Computed values

At the SevenNet-0+D3(BJ) (machine-learned potential) level, lithium bismuthate (LiBiO3) (R-3c) shows a formation energy of -1.3 eV/atom.

At the GGA-PBEsol level, silver tellurite (Ag2TeO3) (C2/m) (ε_[100] = -3%, uniaxial) shows a strain energy of 1.326 meV atom⁻¹ and an axial stress under uniaxial loading (tensile positive) of -0.689 GPa.